Q: What does harmonic transition-state theory on rev-vdW-DF2 give for the elementary step CH3CHCH2* + * → CH3CHCH* + H* on Mo(321) (remark: this method missed its lab check on barriers)?
A: The log10 k_fwd (s⁻¹) at 200 °C is 7.2, the log10 k_fwd (s⁻¹) at 300 °C is 8.2, the log10 k_fwd (s⁻¹) at 400 °C is 9.0, the log10 of the reverse rate coefficient in s⁻¹ per surface site at 300 °C, for unit coverages of the reacting species is 3.3 and the log10 of the reactive sticking coefficient at 300 °C is 0.0.

Task: estimate the harmonic transition-state theory on r2SCAN+rVV10//rev-vdW-DF2 result for the reaction Ru(dmbd)(CO)3* + O* → Ru(CH3C(CH)C(CH2)CH3)(CO)3* + OH* on Ru(0001) precovered with 5.0 O per nm² (1.59 nm² cell, dmbd: 2,3-dimethylbutadiene) (remark: the same calculation in rev-vdW-DF2 missed its lab check on clean surfaces' barriers; may be too fast, as any rise to the separated fragments isn't counted).
Answer: log₁₀(k_1/s⁻¹), forward step, per site with θ = 1 for each adsorbed reactant, T = 200 °C -1.9, log₁₀(k_1/s⁻¹), forward step, per site with θ = 1 for each adsorbed reactant, T = 300 °C 0.9 and log₁₀(k_1/s⁻¹), forward step, per site with θ = 1 for each adsorbed reactant, T = 400 °C 2.8